With r²SCAN, we obtain for an O atom (bonded to 1 In, 1 Ga and 2 Zn at 1.84 to 2.38 Å) in amorphous In-Ga-Zn oxide (In:Ga:Zn = 2:1:1) (defect-free, quenched sample 4) (remark: such values missed their lab check; a learned potential made the glass) a ¹⁷O QCC (C_Q) of 2.22 MHz and an electric field gradient asymmetry parameter of 0.78.
With LAK on r2SCAN geometries, we obtain for an O atom (bonded to 1 In, 1 Ga and 2 Zn; 3.83 Å from the defect) at an O vacancy (charge 0; the missing O was bonded to 1 In, 2 Ga and 1 Zn; nearest metals Ga at 1.7 Å, Ga at 1.7 Å, Zn at 1.8 Å, In at 2.7 Å and Ga at 3.2 Å) in a-In–Ga–Zn–O with cation ratio In:Ga:Zn = 1:3:6 (remark: such values missed their lab check; a learned potential made the glass) a ¹⁷O QCC (C_Q) of -3.14 MHz.
With r²SCAN, we obtain for an O atom (bonded to 1 In, 1 Ga and 2 Zn at 1.87 to 2.33 Å) in amorphous In-Ga-Zn oxide (In:Ga:Zn = 1:1:4) (defect-free, quenched sample 4) (remark: such values missed their lab check; a learned potential made the glass; the sign means little, as η is near 1) a ¹⁷O QCC (C_Q) of 2.82 MHz and an electric field gradient asymmetry parameter of 0.96.
Calculations on an O atom (bonded to 1 In, 1 Ga and 1 Zn; 2.67 Å from the defect) at an O vacancy (charge +2; the missing O was bonded to 2 In and 2 Zn; nearest metals In at 2.2 Å, In at 2.4 Å, Zn at 2.7 Å, Zn at 2.9 Å and Zn at 3.1 Å) in a-InGaZnO4 (cooling rate 270 K/ps) with HSE06 on r2SCAN geometries (remark: such values missed their lab check; a learned potential made the glass) yield a ¹⁷O QCC (C_Q) of 6.18 MHz.
Calculations on an O atom (bonded to 2 In and 1 Ga; to 2 In, 1 Ga and 1 Zn without the defect; 2.78 Å from the defect) at an O vacancy holding one H (charge +1; as H on metal; the missing O was bonded to 3 In and 1 Ga; nearest metals Ga at 1.9 Å, In at 2.2 Å, In at 2.4 Å, In at 2.5 Å and Ga at 3.4 Å) in a-In–Ga–Zn–O with cation ratio In:Ga:Zn = 2:1:2 with r²SCAN (remark: such values missed their lab check; a learned potential made the glass) yield a ¹⁷O QCC (C_Q) of 3.57 MHz and an electric field gradient asymmetry parameter of 0.64.
With r²SCAN, we obtain for an O atom (bonded to 1 Ga and 2 Zn at 1.82 to 1.96 Å) in amorphous Ga-Zn oxide (Ga:Zn = 1:2) (defect-free, quenched sample 1) (remark: such values missed their lab check; a learned potential made the glass) a ¹⁷O QCC (C_Q) of 4.53 MHz and an electric field gradient asymmetry parameter of 0.62.
Calculations on an O atom (bonded to 1 In and 2 Zn; to 2 In and 2 Zn without the defect; 3.50 Å from the defect) at an O vacancy (charge 0; the missing O was bonded to 1 In, 1 Ga and 1 Zn; nearest metals In at 1.4 Å, Zn at 1.9 Å, Zn at 2.7 Å, Ga at 3.1 Å and In at 3.4 Å) in a-In–Ga–Zn–O with cation ratio In:Ga:Zn = 4:2:3 with r²SCAN (remark: such values missed their lab check; a learned potential made the glass) yield a ¹⁷O QCC (C_Q) of 2.92 MHz and an electric field gradient asymmetry parameter of 0.42.
Calculations on an O atom (bonded to 3 Ga; 3.98 Å from the defect) at an O vacancy (charge 0; the missing O was bonded to 1 In and 1 Ga; nearest metals Ga at 1.6 Å, In at 1.7 Å, Ga at 2.8 Å, Zn at 3.0 Å and Ga at 3.7 Å) in a-In–Ga–Zn–O with cation ratio In:Ga:Zn = 1:4:1 with LAK on r2SCAN geometries (remark: such values missed their lab check; a learned potential made the glass) yield a ¹⁷O QCC (C_Q) of 4.97 MHz.
Calculations on an O atom (bonded to 3 Ga; 2.92 Å from the defect) at an O vacancy holding two H (charge +2; as one H on metal and a hydroxyl; the missing O was bonded to 2 In and 1 Ga; nearest metals Ga at 1.8 Å, In at 2.2 Å, In at 2.4 Å, Ga at 3.4 Å and Zn at 3.5 Å) in a-In–Ga–Zn–O with cation ratio In:Ga:Zn = 3:1:2 with LAK on r2SCAN geometries (remark: such values missed their lab check; a learned potential made the glass) yield a ¹⁷O QCC (C_Q) of 5.75 MHz.
Calculations on an O atom (bonded to 1 In and 3 Zn; 3.00 Å from the defect) at an O vacancy holding one H (charge +1; as H on metal; the missing O was bonded to 1 In and 3 Zn; nearest metals Zn at 2.0 Å, Zn at 2.0 Å, In at 2.4 Å, Zn at 2.4 Å and Zn at 3.2 Å) in amorphous In-Zn oxide (In:Zn = 1:3) with HSE06 on r2SCAN geometries (remark: such values missed their lab check; a learned potential made the glass) yield a ¹⁷O QCC (C_Q) of -1.32 MHz.
Calculations on an O atom (bonded to 1 In and 2 Ga; 3.98 Å from the defect) at an O vacancy holding one H (charge +1; as H on metal; the missing O was bonded to 3 In; nearest metals In at 2.0 Å, In at 2.1 Å, In at 2.5 Å, Ga at 3.2 Å and In at 3.5 Å) in a-In-Ga-O (cation ratio In:Ga = 1:1) with HSE06 on r2SCAN geometries (remark: such values missed their lab check; a learned potential made the glass) yield a ¹⁷O QCC (C_Q) of 6.42 MHz.
Calculations on an O atom (bonded to 4 In; 3.95 Å from the defect) at interstitial H (charge +1; as a hydroxyl; nearest metals Zn at 2.4 Å, In at 2.6 Å, Ga at 2.6 Å, In at 2.7 Å and In at 2.8 Å) in a-In–Ga–Zn–O with cation ratio In:Ga:Zn = 10:1:1 with r²SCAN (remark: such values missed their lab check; a learned potential made the glass) yield a ¹⁷O QCC (C_Q) of 2.82 MHz and an electric field gradient asymmetry parameter of 0.68.
Calculations on an O atom (bonded to 3 Ga at 1.84 to 1.96 Å) in Ga2O3 in the amorphous state (defect-free quenched configuration #4) with r²SCAN (remark: such values missed their lab check; a learned potential made the glass) yield a ¹⁷O QCC (C_Q) of 5.76 MHz and an electric field gradient asymmetry parameter of 0.46.
With HSE06 on r2SCAN geometries, we obtain for an O atom (bonded to 1 In, 1 Ga and 1 Zn; 2.68 Å from the defect) at an O vacancy holding one H (charge -1; as H on metal; the missing O was bonded to 1 Ga and 2 Zn; nearest metals Zn at 1.6 Å, Zn at 1.9 Å, Ga at 2.0 Å, Zn at 2.9 Å and Ga at 3.3 Å) in a-In–Ga–Zn–O with cation ratio In:Ga:Zn = 1:1:2 (remark: such values missed their lab check; a learned potential made the glass; it may ionize in a larger cell; metals trap two of the electrons, and in HSE06 such forms are almost never as stable as charge +1) a ¹⁷O QCC (C_Q) of 5.08 MHz.
With HSE06 on r2SCAN geometries, we obtain for an O atom (bonded to 2 Ga and 1 Zn; 2.71 Å from the defect) at interstitial H (charge -1; as H on metal; nearest metals Ga at 1.5 Å, Ga at 1.8 Å, Ga at 3.0 Å, Ga at 3.1 Å and Ga at 3.2 Å) in amorphous Ga-Zn oxide (Ga:Zn = 5:1) (remark: such values missed their lab check; a learned potential made the glass; usually not the lowest form at this charge) a ¹⁷O QCC (C_Q) of 5.12 MHz.
Calculations on an O atom (bonded to 2 In, 1 Ga and 1 Zn; 3.43 Å from the defect) at interstitial H (charge +1; as a hydroxyl; nearest metals Zn at 2.4 Å, In at 2.6 Å, In at 2.7 Å, Zn at 2.8 Å and Ga at 2.9 Å) in a-In–Ga–Zn–O with cation ratio In:Ga:Zn = 2:2:1 with r²SCAN (remark: such values missed their lab check; a learned potential made the glass) yield a ¹⁷O QCC (C_Q) of -3.35 MHz and an electric field gradient asymmetry parameter of 0.59.
With HSE06 on r2SCAN geometries, we obtain for an O atom (bonded to 2 Ga and 1 Zn; to 1 Ga and 2 Zn without the defect; 1.85 Å from the defect) at an O vacancy (charge 0; the missing O was bonded to 2 Ga and 1 Zn; nearest metals Ga at 1.4 Å, Zn at 1.8 Å, Ga at 2.1 Å, Ga at 3.3 Å and Zn at 3.3 Å) in amorphous Ga-Zn oxide (Ga:Zn = 1:1) (remark: such values missed their lab check; a learned potential made the glass) a ¹⁷O QCC (C_Q) of 4.17 MHz.
With HSE06 on r2SCAN geometries, we obtain for an O atom (bonded to 3 In; 3.51 Å from the defect) at an O vacancy holding one H (charge -1; as H on metal; the missing O was bonded to 3 In; nearest metals In at 2.1 Å, In at 2.4 Å, In at 2.5 Å, In at 3.2 Å and In at 3.6 Å) in In2O3 in the amorphous state (remark: such values missed their lab check; a learned potential made the glass; it may ionize in a larger cell; metals trap two of the electrons, and in HSE06 such forms are almost never as stable as charge +1; includes a lasting rearrangement of the glass) a ¹⁷O QCC (C_Q) of 4.90 MHz.
Calculations on an O atom (bonded to 2 In and 2 Zn; 2.82 Å from the defect) at an O vacancy holding one H (charge +1; as H on metal; the missing O was bonded to 1 In, 1 Ga and 2 Zn; nearest metals Ga at 1.8 Å, Zn at 2.0 Å, In at 2.1 Å, Zn at 2.7 Å and Zn at 3.0 Å) in a-In–Ga–Zn–O with cation ratio In:Ga:Zn = 5:1:6 with HSE06 on r2SCAN geometries (remark: such values missed their lab check; a learned potential made the glass) yield a ¹⁷O QCC (C_Q) of 2.72 MHz.
With LAK on r2SCAN geometries, we obtain for an O atom (bonded to 4 In; 2.20 Å from the defect) at interstitial H (charge -1; as H on metal; nearest metals In at 1.8 Å, In at 2.2 Å, In at 2.5 Å, In at 3.0 Å and In at 3.1 Å) in a-In-Ga-O (cation ratio In:Ga = 3:1) (remark: such values missed their lab check; a learned potential made the glass; usually not the lowest form at this charge) a ¹⁷O QCC (C_Q) of -2.03 MHz.
With r²SCAN, we obtain for an O atom (bonded to 1 Ga and 2 Zn; 3.64 Å from the defect) at an O vacancy (charge 0; the missing O was bonded to 1 In, 2 Ga and 1 Zn; nearest metals In at 1.4 Å, Ga at 1.8 Å, Zn at 2.5 Å, Ga at 2.5 Å and Ga at 3.5 Å) in a-In–Ga–Zn–O with cation ratio In:Ga:Zn = 1:2:1 (remark: such values missed their lab check; a learned potential made the glass) a ¹⁷O QCC (C_Q) of 5.57 MHz and an electric field gradient asymmetry parameter of 0.43.
With LAK on r2SCAN geometries, we obtain for an O atom (bonded to 1 In and 3 Zn; 3.86 Å from the defect) at interstitial H (charge -1; as H on metal; nearest metals Zn at 1.7 Å, Zn at 1.9 Å, Zn at 2.3 Å, Zn at 2.6 Å and Zn at 3.1 Å) in a-In-Zn-O (cation ratio In:Zn = 1:5) (remark: such values missed their lab check; a learned potential made the glass; usually not the lowest form at this charge) a ¹⁷O QCC (C_Q) of -2.10 MHz.
Calculations on an O atom (bonded to 2 In, 1 Ga and 1 Zn; 3.38 Å from the defect) at interstitial H (charge -1; as a hydroxyl; nearest metals Zn at 2.5 Å, Ga at 2.5 Å, Ga at 2.6 Å, Ga at 2.8 Å and Ga at 3.2 Å) in a-In–Ga–Zn–O with cation ratio In:Ga:Zn = 2:3:1 with HSE06 on r2SCAN geometries (remark: such values missed their lab check; a learned potential made the glass; metals trap two of the electrons, and in HSE06 such forms are almost never as stable as charge +1) yield a ¹⁷O QCC (C_Q) of -2.44 MHz.
With r²SCAN, we obtain for an O atom (bonded to 2 In and 1 Ga at 1.91 to 2.19 Å) in amorphous In-Ga oxide (In:Ga = 2:1) (defect-free, quenched sample 1) (remark: such values missed their lab check; a learned potential made the glass) a ¹⁷O QCC (C_Q) of 4.55 MHz and an electric field gradient asymmetry parameter of 0.39.
With LAK on r2SCAN geometries, we obtain for an O atom (bonded to 2 In and 1 Zn; 2.73 Å from the defect) at an O vacancy holding one H (charge +1; as H on metal; the missing O was bonded to 2 In and 2 Zn; nearest metals Zn at 2.0 Å, In at 2.1 Å, In at 2.4 Å, Zn at 2.6 Å and Zn at 3.1 Å) in a-In–Ga–Zn–O with cation ratio In:Ga:Zn = 3:1:1 (remark: such values missed their lab check; a learned potential made the glass) a ¹⁷O QCC (C_Q) of -2.96 MHz.
Calculations on an O atom (bonded to 2 In and 1 Ga; 2.87 Å from the defect) at an O vacancy holding one H (charge +1; as H on metal; the missing O was bonded to 2 In and 1 Zn; nearest metals In at 2.1 Å, In at 2.1 Å, Zn at 2.2 Å, In at 3.2 Å and Zn at 3.2 Å) in a-In–Ga–Zn–O with cation ratio In:Ga:Zn = 5:1:3 with HSE06 on r2SCAN geometries (remark: such values missed their lab check; a learned potential made the glass) yield a ¹⁷O QCC (C_Q) of 4.20 MHz.